DFT results

surface oxygen on a monolayer Pt film on Ir(111) after 30 × 10⁻⁶ Torr·s of O2 at 400 K; PET-MAD (a learned potential); incremental adsorption energy per atom for the last O atoms -1.02 eV; average O adsorption energy -1.36 eV
oxygen on Co(0001), after 10 L of O2 at 300 K; r2SCAN (VASP); incremental adsorption energy per atom for the last O atoms -2.75 eV; average O adsorption energy -2.77 eV